| Compound | Symmetry | Case | Theory | Result |
|---|---|---|---|---|
| Nb3Ni2 | I4/mmm, No. 139 | (1 1 0) slab, 4.5 Å film | MACE-MPA-0 (machine-learned potential) | surface energy 1.98 J/m² |
| CaPt2Ga2 | P4/nmm, No. 129 | (1 0 0) slab, 8.2 Å film | r2SCAN+rVV10 | work function 3.89 eV |